First-principles data

| Crystal | Space group | Functional | ΔE_f [eV/atom] |
|---|---|---|---|
| Ti2CrSn4 | C2/m | r²SCAN | -0.14 |
| Ta7Si | C2/m | r²SCAN | -0.19 |
| Ag2ZnCoS3 | Cc | r2SCAN+rVV10 | -0.34 |
| Fe2HfSe4 | P4_122 | r2SCAN+rVV10 | -0.76 |
| TiW3Si2 | Fdd2 | r²SCAN | -0.34 |
| CrHfO5 | Pnnm | r2SCAN+rVV10 | -2.60 |
| SrZn2AsP | P2_1/c | r²SCAN | -0.82 |
| Cu3NiO5 | P63/mmc | r2SCAN+U | -0.72 |
| Ir2SiO6 | Pnma | r²SCAN | -1.42 |
| HgZnS2 | Pna2_1 | r2SCAN+rVV10 | -0.58 |
| Ba2Sr2MnFeTaWO12 | P-4 | r²SCAN | -2.85 |
| SrC3 | R-3m | r2SCAN+rVV10 | -0.07 |
| NiScSe | P-1 | r2SCAN+rVV10 | -1.21 |
| Ca2Y2O5 | C2/m | r²SCAN | -3.49 |
| La5PbSi2O | I4/mcm | r²SCAN | -1.34 |
| TiCoB4 | Cmmm | r²SCAN | -0.53 |